Calculations on migration of the P atom deeper into Rh at its (111) surface (1.8 P atoms/nm², from its most stable site on the surface to that 2.15 to 4.3 Å deep) with RPBE on rescaled rev-vdW-DF2 geometries (remark: not checked against measurements; the saddle leads to a state with a displaced host atom) yield an overall activation energy (no ZPE) of 3.31 eV.

With PBE0-D3(BJ)/SMD//B3LYP-D4, we obtain for Si-O bond breaking by F⁻ (aqueous, SiO_xN_y cluster model Si(OH)₃-OSi(NH₂)₃) (3 further explicit waters, etchant at 1 mol/L, associative path) (remark: this method missed its lab check) a Gibbs free energy of activation ΔG‡ at 25 °C for the greatest climb from the reactants or any previously reached minimum of 58.3 kJ mol⁻¹ and a decadic logarithm of the Eyring–Polanyi rate per bond in s⁻¹ at 25 °C with etchant at 1 mol dm⁻³ of 2.6.

Calculations on wurtzite-structure Al₀.₇₅Sc₀.₂₅N containing 2.08 at.% magnesium and 2.08 at.% hafnium relative to total cations (stress-free, one quasi-random Al34Sc12HfMgN48 cell, uniform polarization reversal through the layered hexagonal structure) with HSE06 on r²SCAN+rVV10 geometries yield a theoretical band-gap energy (at the transition state) of 3.17 eV.

Calculations on In replacing Ga paired with Mg replacing Ga in β-Ga₂O₃ (C2/m) (charge 0, spin 1/2, on the Ga site with 6 O at a mean 2.00 Å and the Ga site with 6 O at a mean 2.00 Å, about C1 symmetry, nucleus: Mg with 6 O at 1.97 to 2.16 Å, part of the defect, 2.13 Å from the atom with the most spin) with r²SCAN on HSE06 geometries (remark: the isotropic part lacks core polarization) yield a ²⁵Mg isotropic hyperfine coupling constant of 2.01 MHz and a ²⁵Mg axial hyperfine parameter b (A∥ = a + 2b) of -0.18 MHz.

Calculations on diffusion of subsurface O toward the Ru(101̄1) surface (1.5 O atoms/nm², from its most stable site 2.15 to 4.3 Å deep to that up to 2.15 Å deep) with RPBE on rescaled rev-vdW-DF2 geometries (remark: the same calculation in rev-vdW-DF2 missed its lab check) yield an overall activation energy (no ZPE) of 1.30 eV.

Calculations on N replacing O in α-Al₂O₃ (net spin 0 μB at charge +1 and 1 μB at charge 0) with HISS (remark: the spin is unsure; a lower electronic state was found; such values missed their lab check) yield a relaxation energy in charge state +1, from the equilibrium geometry of charge state 0 of 2.24 eV and a relaxation energy in charge state 0, from the equilibrium geometry of charge state +1 of 5.73 eV.

Calculations on Sn on Si's site next to Zr on Si's site in α-quartz SiO2 (P3221) (in its lowest form at each charge) with DD-r²SCAN (remark: the supercell may bias an open shell's anisotropy; not checked against measurements) yield a lowest principal value of the force dipole tensor at defect charge q = +1, Fermi level at the top of the valence band (positive when it dilates the crystal) of -3.6 eV, a median eigenvalue of Pij for q = +1 and EF = Ev (positive = lattice expansion) of 1.6 eV and a largest principal elastic dipole component, q = +1, Fermi level referenced to and set at the VBM (positive sign for lattice dilation) of 12.0 eV.

With HSE06 (partly with r²SCAN force constants) + T-matrix and Boltzmann transport, we obtain for substitutional Ba in diamond (C) (charge +2, 2 unpaired electrons, no free-carrier scattering) (remark: the same calculation in r2SCAN missed its lab check on dopants that give free carriers; leaves out scattering by the defect's spin or reorientation; from a small supercell, whose images affect the defect strongly) a concentration of defects at which the phonon thermal conductivity at 300 K falls by 10% of 9e+17 cm^-3 and a concentration of defects at which the phonon thermal conductivity at 300 K falls by 50% of 1.3e+19 cm^-3.

Calculations on W replacing Hf paired with an interstitial H atom in monoclinic HfO₂ (net spin 1 μB at charge +2 and 2 μB at charge +1, in a metastable form at charge +1) with HSE06 + one-dimensional multiphonon theory (remark: the pair isn't bound at some charges; other routes probably dominate; such values missed their lab check badly, and real capture can be far faster) yield a direct NMP electron capture cross section, 300 K, charge state +2 of 1.3e-18 cm², a direct NMP electron capture cross section, 150 K, charge state +2 of 6.2e-19 cm², a direct NMP electron capture cross section, 450 K, charge state +2 of 4.3e-18 cm², a direct multiphonon rate coefficient for electron capture at T = 300 K into the defect with initial charge q = +2 of 1.2e-11 cm³/s and a local Arrhenius activation energy of the electron-capture cross-section σn at about 300 K, trap charge +2 before capture of 0.06 eV.

With RPBE//rev-vdW-DF2, we obtain for the elementary step O₃* → O₂* + O* on O-covered Ir(211) with 9.1 preadsorbed O atoms per nm² (1.09 nm² cell) (remark: the layer rearranges into a higher form than its reference, and a lower one may exist; an adsorbed state may be short-lived; it may split as it lands; the layer has a lower arrangement that the search missed; the search may have missed a lower arrangement of the layer; no saddle, as the path falls straight to the products) a forward barrier on the proposed reaction coordinate, measured from the adsorbed reactant of 0.17 eV.

With r²SCAN molecular dynamics, we obtain for the recoil ejection of Sr from the surface of bare tetragonal SrTiO3(001), TiO2-ended (kick along the outward normal to the Sr atom, which has 12 Sr-O bonds to the surface and lies 1.85 Å below the highest atom, 1.21 nm² cell at 0 K, one trajectory after a recoil of 21.69 eV) a pull-back force on Sr at 7.85 fs of 3.86 eV/Å, a pull-back force on Sr at 16.09 fs of 7.83 eV/Å, a pull-back force on Sr at 23.66 fs of 5.31 eV/Å, a pull-back force on Sr at 33.55 fs of -0.17 eV/Å, a pull-back force on Sr at 41.9 fs of -1.25 eV/Å and a pull-back force on Sr at 51.72 fs of -0.29 eV/Å.

Calculations on H elimination from adsorbed cyclo[C(CH₂CH₃)CH₂CH₂CH₂CH] to adsorbed cyclo[C(CH₂CH₃)CH₂CH₂CHCH] plus adsorbed H on the Al-terminated NiAl(100) surface with RPBE//rev-vdW-DF2 yield a forward activation barrier from the adsorbed reactant of 0.91 eV and an apparent activation energy relative to the gas-phase reactant of 0.49 eV.

Calculations on the first-order saddle point on the gas-phase ligand-exchange pathway from RhCl₃ + Ga(CH₃)₃ to Rh(CH₃)Cl₂ + Ga(CH₃)₂Cl (singlet path, step 2 of 2) with ωB97X-D3(BJ) yield a d(Ga–Cl) for the bond formed by the reaction of 2.37 Å and a MBO(Ga–Cl) for the bond formed during the reaction of 0.43.

Calculations on the first transition state in aqueous cleavage of the Si-O bond of Si(CH₃)(OH)₂-OSiH₃ (cluster model of a low-k organosilicate) by OH⁻ (no further explicit waters, etchant at 1 mol/L, associative path; at this point: Si-O forms) with B3LYP-D4/C-PCM yield an internuclear distance of the scissile Si–O bond to the leaving group of 1.684 Å, an imaginary frequency magnitude of 183 cm⁻¹, an incipient Si–O bond length of 2.408 Å and an attack angle relative to the bond to the leaving group of 171 degrees.

With rev-vdW-DF2//r²SCAN+rVV10, we obtain for O3 adsorbed on β-Si3N4(10-10) with 4.5 NH2 and 4.5 NH per nm² (coverage 0.76 per nm², intact) (remark: not checked against measurements; the gap nearly closes, so it's sensitive to the cell and method; at best metastable, as a reacted form is lower in r2SCAN+rVV10) a binding energy to the surface (negative if bound) of -0.79 eV.

With rev-vdW-DF2, we obtain for the TS geometry for migration of atomic hydrogen into the Mo₃Si(110) surface terminated by Si (the most weakly bound atom of an adsorbed layer of 10.3 H atoms/nm² (7 per cell), with the others left on the surface, between its most stable site on the surface and that up to 2.15 Å deep) a H vibrational frequency (lower of two transverse modes, frozen lattice) of 871 cm⁻¹ and a H vib. freq. (fixed host, higher of 2 modes ⊥ to path) of 1839 cm⁻¹.